When a Zn5Se4S(11-20) slab [R3m] is calculated with r²SCAN+rVV10, the surface energy γ is 0.56 J m⁻².
When Hg2Ge2AsP3 [C2] is calculated with DFT-HSE06, the magnetization M is 0.00 Bohr magnetons per atom.